DFT results

Within LAK on r2SCAN geometries, an O atom (neighbours Zn at 1.83 Å (which has 3 O), In at 2.16 Å (5 O), In at 2.21 Å (5 O); 3.89 Å from the defect) at an O vacancy (charge +1; the missing O was bonded to 3 In and 1 Ga; nearest metals In at 2.3 Å, Ga at 2.3 Å, In at 2.4 Å, In at 2.5 Å and In at 3.6 Å) in underdense amorphous InGaZnO4 of density 4.75 g/cm³ (remark: a learned potential made the glass; this form is never the stable one in HSE06) is found to have a Ns↑ − Ns↓ in the atom's PAW sphere of 0.004 electrons and a np↑ − np↓ within the atomic PAW sphere of 0.070 electrons.